Simulation summary

DFT (r2SCAN) gives cubic Th₃Pb in Pm3̄m a ΔHf of -0.23 eV per atom.
DFT (r2SCAN) gives MgCd2S3 in Cmc21 a hydrogenic donor binding energy of 54.1 meV, an aB* of a hydrogen-like donor of 16.8 Å and a total (electronic + ionic) dielectric constant ε0 for screening of a point charge of 7.9.
hybrid DFT (HSE06) gives Ca4Nb2O9 in P21/c a total magnetic moment per atom of 0.00 Bohr magnetons per atom.
r²SCAN+rVV10 predicts that the (101̄1) face of hexagonal Pd₂BiSe in P6̄m2 has an E_surf of 0.75 J m-2.
DFT (r2SCAN) gives orthorhombic V₃MoRu₂ in Cmmm a G of 118 GPa and a Young's modulus E of 309 GPa.
DD-r²SCANH with spin-orbit coupling predicts that orthorhombic LiNb₃Cl₈ in Cmce has a lowest direct band-to-band transition energy minus band gap in DD-r2SCANH of 0.00 eV.
PET-MAD, on structures that it relaxed and DFT didn't predicts that the (201) face of tetragonal Er₂MgCu₂ in P4/mbm (remark: on (201), O next to Er and Mg, H to Cu and Er) has a dissociative adsorption energy of H₂O with fragments on neighboring sites, relaxed and evaluated with a machine-learned potential of -2.98 eV.
DFT (r2SCAN) predicts that CoSb2-type IrN₂ has a ΔHf of 0.30 eV per atom.